Crystal; Symmetry; System; Theory; Cell volume per atom [Å³ per atom]
Co4Ga3Sn; P4/mmm; +0.75% uniaxial strain along [100]; PET-OMAD-S (machine-learned potential); 12.3
tetragonal Sr₂PtAuGa₁₂; No. 139; -; PET-OMAD-S (machine-learned potential); 19.5